At the r2SCAN with HSE06 band edges level, Mn on Ti's site in BaTi5O11 (P21/c) (site 4e at 0.49 0.17 0.07) shows a zero-phonon line for hole capture in charge state -1 of 3.03 eV, a reorganization energy for hole capture by the q = -1 defect of 1.07 eV, an avg. phonon energy (h⁺ capture at q = -1) of 72 meV, a lower-bound Huang-Rhys factor for capture of a hole by the defect with charge -1 of 14.8, a classical energy barrier for hole capture by multiphonon emission at charge -1 of 0.90 eV and a free-to-bound emission peak (radiative hole capture, initial q = -1) of 1.96 eV.